{"formula": "hydrogen at a Σ5 coincidence-site-lattice symmetric tilt boundary in fcc Cu, (210) plane and [001] tilt axis", "case": "interstitial, 7.0 solute atoms per nm²", "xc": "DFT-r2SCAN", "shortest H–Cu interatomic distance [Å]": 1.79, "Bader charge on the hydrogen solute [e]": -0.29, "solute-induced expansion normal to the boundary (relative to the clean boundary) [Å]": 0.19}